With r2SCAN with a full core hole, we obtain for an O atom (neighbours Ga at 1.84 Å (which has 3 O), In at 2.13 Å (6 O), In at 2.15 Å (6 O); 3.07 Å from the defect) at an O vacancy (charge 0; the missing O was bonded to 1 In, 1 Ga and 1 Zn; nearest metals Zn at 1.5 Å, Ga at 1.7 Å, In at 2.1 Å, Ga at 2.9 Å and Zn at 3.5 Å) in amorphous InGaZnO_x (In/Ga/Zn molar ratio 2/1/1) (remark: such values missed their lab check; a learned potential made the glass) a shift of the onset of the O K-edge absorption (relative to the same atom without the defect) of -0.42 eV and a shift of the centroid of the O K-edge absorption (relative to the same atom without the defect) of 0.13 eV.
With DFT (r2SCAN), we obtain for C on O's site next to Ge on Zr's site in monoclinic ZrO2 in P21/c (charge +2, on the O site with 3 Zr at 2.05 to 2.16 Å) (remark: such values missed their lab check) an initial-state O 1s binding-energy shift from the perfect crystal (one atom 2.1 Å from the defect's centre) of 2.57 eV, an initial-state O 1s binding-energy shift from the perfect crystal (one atom 2.2 Å from the defect's centre) of 0.65 eV, an initial-state O 1s binding-energy shift from the perfect crystal (one atom 2.3 Å from the defect's centre, the 3rd highest in value of 3 sorts there) of 0.25 eV, an initial-state O 1s binding-energy shift from the perfect crystal (one atom 2.3 Å from the defect's centre, the 2nd highest in value of 3 sorts there) of 0.64 eV, an initial-state O 1s binding-energy shift from the perfect crystal (one atom 2.3 Å from the defect's centre, the highest in value of 3 sorts there) of 2.16 eV and an initial-state O 1s binding-energy shift from the perfect crystal (one atom 3.1 Å from the defect's centre) of -0.04 eV.
Calculations on the point defect Ir_Ga in indium gallium zinc oxide in R3m with DD-RSH-CAM (remark: spin-orbit coupling matters here, and is left out; not converged with the cell's size; less sure for a partly filled d or f shell; a charge may not be stable; the carriers may be the host's own; the host's gap may be too wide) yield a transition level above valence band (+4/+3) of 0.24 eV and a transition level below conduction band (+4/+3) of 4.23 eV.
With ωB97M-V//ωB97X-D3(BJ), we obtain for gas-phase fragmentation of the WOCl4(OH2)⁻ anion to WCl4(OH2)⁻ and atomic oxygen (remark: not checked against measurements) a dissociation energy at 0 K of 7.09 eV.
With DFT (PBEsol), we obtain for the point defect Sb_Si in molybdenum disilicide in I4/mmm (remark: not checked against measurements) a formation energy relative to that of Sb's most stable site (extreme Mo-rich limit, where a native defect costs no energy) of 0.00 eV, a formation energy relative to that of Sb's most stable site (extreme Si-rich limit, where a native defect costs no energy) of 0.16 eV and a formation energy relative to that of Sb's most stable site (chemical potentials midway between their two extremes) of 0.00 eV.
With HSE06 on r2SCAN+rVV10 geometries, we obtain for the 4-cation-layer unsupported (101) slab of anatase TiO2 (space group I41/amd) (bare surfaces) (remark: not checked against measurements; the k-mesh can miss a band edge) an electron affinity (from the bulk band edge, mean of both faces) of 4.81 eV.
With CCSD(T)//ωB97X-D3(BJ), we obtain for the gas-phase dissociative ionization e⁻ + Mg(NMe2) → Mg + NMe2⁺ + 2 e⁻ (remark: not checked against measurements; a ground state's spin is unsure; the ion is taken intact, though it has a lower isomer) a thermochemical threshold energy at 0 K of 10.25 eV.
With r2SCAN with half a core hole, we obtain for an O atom (neighbours Ga at 1.82 Å (which has 4 O), Ga at 1.87 Å (5 O), Ga at 1.94 Å (5 O); 3.14 Å from the defect) at an O vacancy (charge +2; the missing O was bonded to 3 Ga; nearest metals Ga at 1.8 Å, Ga at 2.2 Å, Ga at 2.4 Å, Ga at 2.4 Å and Ga at 3.2 Å) in Ga2O3 in the amorphous state (spectral broadening 1 eV, measured ZnO peak used as the energy calibration standard) (remark: such values missed their lab check; a learned potential made the glass; includes a lasting rearrangement of the glass) an onset of the O K-edge absorption (where the cross-section reaches 0.25 Mb) of 533.00 eV, a centroid of the O K-edge absorption (over 528 to 548 eV) of 539.47 eV, a peak energy of the O K-edge absorption (1st of 3 peaks) of 536.5 eV, a peak energy of the O K-edge absorption (2nd of 3 peaks) of 540.8 eV and a peak energy of the O K-edge absorption (3rd of 3 peaks) of 543.1 eV.
With PBE0-D3(BJ)//ωB97X-D3(BJ), we obtain for the gas-phase dissociative electron attachment e⁻ + SbHMe → SbMe⁻ + H (remark: not checked against measurements) a thermochemical threshold energy at 0 K of 1.59 eV.
With transition-state theory on PBE0-D3(BJ), we obtain for the gas-phase reaction Hf(OEt)4 + H2O → Hf(OH)(OEt)3 + EtOH (remark: not checked against measurements; the saddle lies below the separated products; the reactants first form a complex; the barrier from the reactants' complex may be much higher) a log10 of the rate per molecule in s⁻¹ under 100 Pa of the co-reactant (200 °C) of 2.4, a log10 of the rate per molecule in s⁻¹ under 100 Pa of the co-reactant (300 °C) of 2.2 and a log10 of the rate per molecule in s⁻¹ under 100 Pa of the co-reactant (400 °C) of 2.1.
Calculations on monoclinic (P21/c) HfO2 with Al on 12.5% of the cation sites and compensating vacancies on 3.12% of the O sites, with the dopants filling adjacent cation planes in turn, normal to the polar phase's b axis (stress-free, Hf28Al4O62 cell) with r2SCAN+rVV10 yield an effective coordination number of Al of 4.5, a mean bond length of Al of 1.846 Å, an effective coordination number of Hf of 6.5, a mean bond length of Hf of 2.113 Å, an effective coordination number of O of 3.2 and a mean bond length of O of 2.074 Å.
With r2SCAN+rVV10, we obtain for monoclinic P21/c HfO2 co-doped with Lu (3.12%) and Nb (3.12%) on the cation sublattice (0 GPa, Hf30LuNbO64 quasirandom supercell, single configuration) an effective coordination number of O of 3.4 and a mean bond length of O of 2.126 Å.
With TASK on r2SCAN geometries, we obtain for 3C-SiC (F-43m) with Sb on 6.25% of the Si sites (3.0×10²¹ cm⁻³) (periodic array of neutral dopants, at the undoped r2SCAN lattice, no spin-orbit coupling) (remark: not checked against measurements) a Fermi level above the conduction band edge (undoped host with as many electrons in rigid bands) of 1.031 eV and a density of states at the Fermi level (undoped host with as many electrons in rigid bands) of 5.2e+21 per eV per cm³.
With DFT (r2SCAN), we obtain for Co2ZrSi2 in I4/mmm (r2SCAN-optimized geometry) a mean Fermi velocity of 5.16 ×10⁵ m/s.
Calculations on the reaction NH2* + benzotriazole → C6H4N3* + NH3 on amorphous Si3N4 surface with 4.3 NH2 nm⁻² and 4.3 NH nm⁻² (simulation cell cross-section 1.16 nm²) with rev-vdW-DF2//r2SCAN+rVV10 (remark: not checked against measurements; its edge-sharing tetrahedra may be unusually reactive; one patch of a glass that a learned potential made; the slab has a lower form) yield a reaction energy (from the separated reactants to the adsorbed products) of -0.71 eV, a reaction energy (from the separated reactants to the separated products) of -0.22 eV and a desorption energy of the gaseous product of 0.49 eV.
Calculations on the addition reaction CrO2Cl2 + NH3 → CrO(NH2)(OH)Cl2 in the gas phase with r2SCAN-D4//ωB97X-D3(BJ) (remark: not checked against measurements) yield an activation enthalpy at 298 K (from separated reactants, singlet path) of 118.1 kJ/mol.